{"compound": "Mg-doped polar orthorhombic (Pca2_1) Hf0.5Zr0.5O2 with Mg on 3.12% of cation sites, compensating vacancies on 1.56% and uncompensated vacancies on 3.12% of the O sites", "system": "stress-free, Zr16Hf15MgO61 SQS supercell, one configuration", "method": "r²SCAN+rVV10", "mean net Bader charge of Mg [e]": 1.77, "mean net Bader charge of Hf [e]": 2.66, "mean net Bader charge of Zr [e]": 2.60, "mean net Bader charge of O [e]": -1.36}
{"compound": "monoclinic (P21/c) Hf0.5Zr0.5O2 with Mg on 3.12% of the cation sites and compensating vacancies on 1.56% of the O sites", "system": "clamped to the polar phase's (111) plane at -2% biaxial strain, in its own lowest orientation, one quasi-random Zr16Hf15MgO63 cell", "method": "r²SCAN+rVV10", "remark": "the monoclinic phase is strongly distorted", "mean net Bader charge of Mg [e]": 1.77, "mean net Bader charge of Hf [e]": 2.72, "mean net Bader charge of Zr [e]": 2.69, "mean net Bader charge of O [e]": -1.36}
{"compound": "monoclinic HfO2, space group P21/c, doped with magnesium (6.25% of cation sites) and containing 3.12% compensating oxygen vacancies", "system": "epitaxially strained to the (111) plane of the polar phase at 0% biaxial strain, in its own lowest-energy orientation, single Hf30Mg2O62 SQS", "method": "r²SCAN+rVV10", "remark": "the monoclinic phase is strongly distorted", "mean net Bader charge of Mg [e]": 1.77, "mean net Bader charge of Hf [e]": 2.72, "mean net Bader charge of O [e]": -1.38}
{"compound": "monoclinic HfO2, space group P21/c, doped with magnesium (3.12% of cation sites) and containing 1.56% compensating oxygen vacancies", "system": "epitaxially strained to the (111) plane of the polar phase at +1% biaxial strain, in its own lowest-energy orientation, single Hf31MgO63 SQS", "method": "r²SCAN+rVV10", "mean net Bader charge of Mg [e]": 1.76, "mean net Bader charge of Hf [e]": 2.71, "mean net Bader charge of O [e]": -1.36}